DFT results

crystal; symmetry; system; theory; remark; result
lanthanum-doped HfO₂ in the polar Pca2_1 phase, La on 6.25% of cation sites with compensating V_O on 1.56% of O sites; -; (001) thin film under -3% epitaxial strain, equal biaxial, one Hf₃₀La₂O₆₃ SQS supercell, single-domain, Cartesian 1 along the longest lattice vector of the polar cell, 3 along +P with fluorite as the zero of polarization; DFT (PBEsol); "not checked against measurements; functionals disagree widely"; piezoelectric constant d33,f of a clamped film (along its normal) -0.64 pm/V
alpha-quartz SiO₂; P3₂21; O–O complex (Oᵢ–Oᵢ), charge +1, spin 1/2, about C2 symmetry, nucleus: O with 2 Si at 1.62 to 1.63 Å, 2.57 Å from the atom with the most spin, mean of 2 alike; DD-PBE0 on HSE06 geometries; -; "isotropic ¹⁷O hyperfine coupling a -6.26 MHz; axial ¹⁷O hyperfine coupling b (A∥ = a + 2b) -2.05 MHz; quadrupole coupling eQVzz/h of ¹⁷O -5.73 MHz; net spin on the atom (in its Voronoi cell) 0.009 electrons"
interface-adjacent O vacancy in the SiO₂/4H-SiC(11-20) heterostructure; -; at a depth of 0.6 Å in amorphous SiO₂ from interface 2, with 1 C and 1 Si nearest neighbors; HISS; "one site in one model; shallow levels aren't counted"; "stable charge with the Fermi level at the VBM of 4H-SiC 1 e; stable charge with the Fermi level at the CBM of 4H-SiC 0.00 e"
gaseous PCl4; -; name: phosphorus tetrachloride; binary-encounter-Bethe (BEB) theory on Hartree-Fock orbitals with an ωB97M-V threshold; not checked against measurements; "peak total electron-impact ionization cross section 14.8 Å²; electron energy at the peak of the ionization cross section 72 eV"
lithium- and silicon-codoped wurtzite AlN, with 8.33% and 16.7% of cation sites occupied, respectively; -; fully relaxed, single Al₃₆Si₈Li₄N₄₈ SQS, single domain; r2SCAN meta-GGA; not checked against measurements; "piezoelectric constant e33 1.33 C/m²; piezoelectric constant e31 -0.49 C/m²; piezoelectric constant e15 -0.27 C/m²; piezoelectric constant e31,f of a clamped film -0.84 C/m²"
gaseous SnMe3(NSi2H6); -; name: (disilylamido)trimethyltin; ωB97M-V//ωB97X-D3(BJ); -; change in the cation's energy on relaxing from the neutral's geometry -0.56 eV
a-InGaZnO₄ at a low density of 4.75 g/cm³; -; "O atom (bonded to 2 In, 1 Ga and 1 Zn; 3.80 Å from the defect) at interstitial H (charge +1; as a hydroxyl; nearest metals Zn at 2.5 Å, In at 2.6 Å, Ga at 2.6 Å, Zn at 2.6 Å and Zn at 2.8 Å)"; LAK on r²SCAN geometries; "such values missed their lab check; a learned potential made the glass; includes a lasting rearrangement of the glass"; quadrupole coupling C_Q of ¹⁷O 1.14 MHz
a shorted capacitor of polar (Pca21) Hf0.5Zr0.5O2 (001) between Mo(110) electrodes; -; 8 cation planes thick, ordered alloy, bcc Mo strained to fit the film, abrupt single-domain model, polarization counted from cubic fluorite, with 1/2 F added for each outermost cation at its top interface, polarized toward the top interface; r²SCAN+rVV10; the same calculation in HSE06 missed its lab check; "electron barrier (interface that the polarization points away from) 1.66 eV; electron barrier (interface that the polarization points toward) 1.75 eV; hole barrier (interface that the polarization points away from) 2.94 eV; hole barrier (interface that the polarization points toward) 2.85 eV"
Ti at the (21-31) TB in hcp Ru; -; Γ = 1/0.93 atoms/nm²; r2SCAN meta-GGA; "not checked against measurements; the host has moments that may be an artifact"; free-surface segregation energy from a substitutional site in bulk Ru (negative if bound) (solute at its most stable site on either fracture surface) -0.86 eV
reaction [AsO₂(HO₂)(OH)]⁻ + H₂O₂ ⇌ [AsO₂(HO₂)₂]⁻ + H₂O in aqueous solution; -; ligand, in any protonation state: peroxide; ωB97M-V/C-PCM//B3LYP-D4 with no outer waters; not checked against measurements, and ωB97M-V/SMD's mean absolute error on binding constants is 8.1 log units; log10 of the equilibrium constant at 25 °C -3.4
cubic Al; Fm-3m; cleavage through a sheet of Cd on Al sites in the (111) plane, Cd areal density 3.63 nm⁻², i.e. 1 per 4 in-plane primitive cells, uncharged cell, interlayer spacing 2.30 Å at the cut; RPBE on rescaled r²SCAN geometries; not checked against measurements; "change in the rigid work of separation per Cd atom (from the pure crystal's) -0.50 eV; peak traction (in rigid separation, estimated at r2SCAN's peak opening) 8.84 GPa; relative change in the peak traction (from the pure crystal's, estimated at r2SCAN's peak opening) -18.2 %"
ligand redistribution Rh(CH₂CHCH₂)(CO)₂(g) + Zn(C₂H₅)₂(g) → Rh(C₂H₅)(CO)₂(g) + Zn(CH₂CHCH₂)(C₂H₅)(g); -; -; PBE0-D3(BJ)//ωB97X-D3(BJ); not checked against measurements; reaction enthalpy at 298 K 92.5 kJ/mol
atomic F adsorbed on TiN(111), with a full layer of O in the places of the next N, and H on one O in three; -; coverage 1.08 per nm²; RPA@PBEsol//r²SCAN+rVV10; "not checked against measurements; an idealized termination; a bond of the surface opens"; adsorption energy (negative if bound) -3.54 eV
AlSb; F-43m; Ti on Al's site; HSE06 hybrid DFT; this method missed its lab check; lowest stable charge -1 e
praseodymium-doped ZrO₂ in the polar Pca2_1 phase, Pr on 6.25% of cation sites with compensating V_O on 1.56% of O sites; -; zero external stress, random alloy modelled by one Zr₃₀Pr₂O₆₃ SQS; DFT-LDA; not checked against measurements; "lattice constant a 5.236 Å; lattice constant b 5.040 Å; lattice constant c 5.071 Å"
the reaction CH3CH(CH3)NCH* → CH3CH(CH2)NCH* + H* on Al/Co-terminated CoAl(110); -; -; harmonic transition-state theory on r²SCAN+rVV10//rev-vdW-DF2; "the same calculation in rev-vdW-DF2 missed its lab check on barriers; the slab's lower magnetic state isn't used"; "log10 of the forward rate constant in s⁻¹ (200 °C) 5.0; log10 of the forward rate constant in s⁻¹ (300 °C) 6.3; log10 of the forward rate constant in s⁻¹ (400 °C) 7.2; log10 of the backward rate constant in s⁻¹ (300 °C, per site at unit coverages) 2.8"
ionizing collision of an electron with a free BrF₃ molecule producing BrF₂ + F⁺ + 2e; -; -; CCSD(T)//ωB97X-D3(BJ); not checked against measurements; thermochemical threshold energy at 0 K 19.72 eV
tin substituting for gallium together with added hydrogen near the amorphous Al₂O₃/amorphous InGa₃Zn₂O₈ interface; -; 6.3 Å into the a-InGa₃Zn₂O₈ from interface 1; r2SCAN meta-GGA; "one site in one model; a metastable level in HSE06; the glass itself may hold the carrier; the same calculation in HSE06 missed its lab check"; transition level above valence band of amorphous InGa3Zn2O8 (+1/0) 1.37 eV
the reaction CHNH* → CH* + NH* on Al-terminated Al3Ti(110); -; -; harmonic transition-state theory on optB88-vdW//rev-vdW-DF2; the same calculation in rev-vdW-DF2 missed its lab check on barriers; "log10 of the forward rate constant in s⁻¹ (200 °C) 8.3; log10 of the forward rate constant in s⁻¹ (300 °C) 9.1; log10 of the forward rate constant in s⁻¹ (400 °C) 9.8; log10 of the backward rate constant in s⁻¹ (300 °C, per site at unit coverages) -2.0"
layer of adsorbed CHC on silicon-terminated NiSi₂ (111); -; in-plane cell area 1.15 nm²; rev-vdW-DF2; "the surface itself rearranges; at best metastable in rev-vdW-DF2; may be far too high, as forms that rebuild the surface were set aside"; "work function (13.9 per nm²) 3.19 eV; mean Bader charge per adsorbate (13.9 per nm²) -1.44 e"
amorphous mixed oxide of indium, gallium and zinc in the atomic proportions 1:2:1; -; "H atom (of a hydroxyl; nearest O at 0.977 and 1.90 Å; its O has In at 2.21 Å (which has 6 O), In at 2.25 Å (5 O)) at interstitial H (charge +1; as a hydroxyl; nearest metals Ga at 2.4 Å, In at 2.6 Å, In at 2.7 Å, In at 2.9 Å and In at 3.0 Å)"; HSE06 on r²SCAN geometries; "such values missed their lab check, which had only other elements; a learned potential made the glass"; "quadrupole coupling C_Q of ²H 0.256 MHz; field-gradient asymmetry η 0.07"
H interstitial in amorphous Ga-Zn-O (Ga:Zn = 2:1); -; structure 5, 168 atoms per cell; DD-PBE0 + transition-state theory with r²SCAN prefactors; "a learned potential made the glass; the activation energy is too high, to judge by measurements"; "log10 of the defect's diffusivity in cm²/s (charge +1, at 100 °C) -16.9; log10 of the defect's diffusivity in cm²/s (charge +1, at 200 °C) -13.8; log10 of the defect's diffusivity in cm²/s (charge +1, at 300 °C) -11.8; log10 of the defect's diffusivity in cm²/s (charge +1, at 400 °C) -10.4"
gaseous NiCl(NH2)⁻; -; doublet, anion of: amidochloronickel; ωB97X-D3(BJ); -; "zero-point energy 0.659 eV; lowest harmonic wavenumber 105 cm-1; highest harmonic wavenumber 3642 cm-1"
initially bare (111)-oriented bixbyite In₂O₃ after a surface uptake of 4.5 × 10¹⁴ H atoms/cm²; -; surface area of 1.78 nm² per cell; r²SCAN+rVV10; "a rebuilt layer, which a real surface needn't reach; electrons probably enter the slab's conduction band, so it's sensitive to the cell and method"; shift of the vacuum level from the unmodified surface (against the potential deep in the slab) -0.85 eV
amorphous Al₂O₃ with 7.2 OH/nm²; -; reaction O-H* + Ru(EtCp)(dmpd) → O-Ru(dmpd)* + EtCpH (Ru(EtCp)(dmpd) = (2,4-dimethylpentadienyl)(ethylcyclopentadienyl)ruthenium), A = 1.11 nm² per cell; HSE06-D3(BJ)//r²SCAN+rVV10; "not checked against measurements; one patch of a glass that a learned potential made; the slab has a lower form"; "reaction energy (from the separated reactants to the adsorbed products) 0.39 eV; reaction energy (from the separated reactants to the separated products) 1.56 eV; desorption energy of the gaseous product 1.17 eV"
an isolated pair of neutral V and Ru atoms; -; lowest electronic state found; scalar-relativistic r²SCAN; -; "energy of the next electron configuration found above the lowest (0.9 Å apart) 0.59 eV; energy of the next electron configuration found above the lowest (1 Å apart) 0.49 eV; energy of the next electron configuration found above the lowest (1.1 Å apart) 0.31 eV; energy of the next electron configuration found above the lowest (1.3 Å apart) 0.11 eV; energy of the next electron configuration found above the lowest (1.5 Å apart) 0.84 eV"
WSi2; I4/mmm; Ag migration by the interstitial mechanism; PBEsol on r²SCAN geometries; "not checked against measurements; may not be converged with the cell's size"; solution energy at the highest saddle (against bulk Ag) 9.70 eV
a Ga dangling bond (backed by three As) near the interface of HfO2 on GaAs(110); -; 1.0 Å into the GaAs from interface 1, the upper (110) face of GaAs against HfO2, total charge 0, reaction: Ga• + H2 → Ga-H + H; HISS + transition-state theory with a kT/h prefactor; "one path at one site in one model; the H2 is bound to the site; the released atom ends up bonded, not free; an end point may not be fully relaxed; the products have a lower arrangement; not checked against measurements"; "log10 of the zero-point-corrected reverse rate per second (at 125 °C) 7.8; log10 of the zero-point-corrected reverse rate per second (at 400 °C) 10.1"
bare W(110); -; "N atom (in C2H6N; bonded to 2 C, and to 2 W of the surface) of the adsorbed product of the step SiMe3* → SiMe2* + Me* (earlier: SiMe3(NMe2) dissociates at its bond to NMe2), coverage 0.88 per nm²"; r²SCAN ΔSCF on r²SCAN+rVV10 geometries; "its lab check passed, but had no case like this; the product may have lower forms"; core-level N 1s binding energy (from the Fermi level, calibrated to one measured line) 398.60 eV
gaseous OsBr4; -; name: osmium tetrabromide; B2GP-PLYP-D3(BJ)//ωB97X-D3(BJ); not checked against measurements; anion vertical detachment energy 4.16 eV
dimethylaluminium chloride on Si(111) terminated by one H per top-layer Si atom; -; associative (non-dissociative) adsorption at 0.87 nm⁻²; CCSD(T)-corrected RPA+rSE//r²SCAN+rVV10; "not checked against measurements; counts from the monomer, though the vapour can be largely dimers"; adsorption energy (negative if bound) -0.42 eV
reaction Al(EtCp)(CH3)* → Al(CH3)* + (EtCp)* on Al-terminated RuAl(100); -; -; rev-vdW-DF2; this method puts whole depositions too far uphill; reaction energy (each species adsorbed separately) 0.37 eV